Calculated properties

compound, case, theory, surface energy [J/m2]
aragonite-type NdBO3, (110) slab, DFT-r2SCAN, 1.06
antiperovskite La3AlC, (100) slab, r2SCAN+rVV10, 0.86